Simulation summary

We ran DFT (PBEsol) on GaHKP (P3m1, no. 156) and found that its lowest optical phonon frequency at Γ (imaginary shown as negative) is 108.5 cm^-1, its mean electronic dielectric constant ε∞ is 6.643, its isotropically averaged refractive index n(λ → ∞) is 2.577 and its birefringence Δn (ne − no) is -0.577.